First-principles data

## a-InGaZnO (In:Ga:Zn = 2:3:1), O atom (bonded to 1 In and 2 Ga; 2.71 Å from the defect) at interstitial H (charge -1; as a hydroxyl; nearest metals Ga at 2.3 Å, In at 2.7 Å, In at 2.8 Å, In at 3.1 Å and Ga at 3.2 Å)
LAK on r2SCAN geometries results
remark: such values missed their lab check; a learned potential made the glass; it may ionize in a larger cell; metals trap two of the electrons, and in HSE06 such forms are almost never as stable as charge +1
quadrupole coupling C_Q of ¹⁷O: 5.64 MHz